PBEsol gives a neutral H interstitial in Sc2PbSnO6 [R3] (30-atom cell, from the pure elements) a defect formation energy of 0.90 eV. MS2 predicts that the neutral Al_In defect in InGa2AlP4 [Amm2, no. 38] (32-atom supercell, referenced to the pure elements) (remark: doubtful: it includes the strain energy of another functional's geometry) has a defect formation energy of -1.29 eV. PBE+D3(BJ) predicts that the neutral V_Ga defect (next to 1 Ga and 3 Se) in ordered GaTe0.5Se0.5 [P-6m2, no. 187] (32-atom supercell, referenced to the pure elements) has a defect formation energy of 2.64 eV. PET-OMat-S+D3(BJ) (machine-learned potential) predicts that the neutral V_Mo defect (next to 3 S, 2 Se and 1 Te) in Mo4S3Se4Te [Pm, no. 6] (24-atom supercell, referenced to the pure elements) has a defect formation energy of 4.90 eV. r2SCAN gives a neutral As-on-Tl antisite in Tl3AsSe3 [R3m] (28-atom cell, from the pure elements) (remark: doubtful) a defect formation energy of 2.23 eV. LDA predicts that the neutral V_Si defect (site 2 of 2) in TiSiC2 [P3m1, no. 156] (biaxially strained by -1.5% in the (0001) plane (ordered-cell indices), supercell of 32 atoms, chemical potentials of the pure elements) (remark: doubtful: it includes the strain energy of another functional's geometry) has a defect formation energy of 6.42 eV. PBE+D3(BJ) predicts that a neutral H interstitial in Sn2S3Te [R-3m] (24-atom cell, from the pure elements) (remark: doubtful: it includes the strain energy of another functional's geometry) has a defect formation energy of 0.06 eV. PET-MAD-S 1.6 (machine-learned potential) gives the neutral V_Ag defect (10-fold site) in BaAg4Sb2 [R-3m, no. 166] (28-atom supercell, referenced to the pure elements) a defect formation energy of 0.29 eV.